[r2SCAN+rVV10] In2Ge3Sb2 in Pc: calculated smallest direct band-gap energy E_g,dir = 0.29 eV
[HSE06 hybrid DFT] Ba2InV3O11 in P21/c: calculated smallest direct band-gap energy E_g,dir = 4.77 eV, density = 4.57 g/cm³, energy relative to the most stable decomposition products = 14 meV atom⁻¹
[HSE06 hybrid DFT] V2MoO8 in P21/m: calculated smallest direct band-gap energy E_g,dir = 3.33 eV
[B3LYP] MgTa2N4 in Cc: calculated smallest direct band-gap energy E_g,dir = 2.99 eV, density = 8.35 g/cm³
[r2SCAN+U] orthorhombic lithium manganese dioxide: calculated smallest direct band-gap energy E_g,dir = 1.97 eV
[HSE06 hybrid DFT] Cd4Zn7CoMo12O48 in C2: calculated smallest direct band-gap energy E_g,dir = 4.35 eV, density = 1.78 g/cm³, energy relative to the most stable decomposition products = 11 meV atom⁻¹
[HSE06 hybrid DFT] TlRuO3 in P-31c: calculated smallest direct band-gap energy E_g,dir = 1.39 eV
[r2SCAN meta-GGA] In3SbS4 in Pnma: calculated smallest direct band-gap energy E_g,dir = 1.11 eV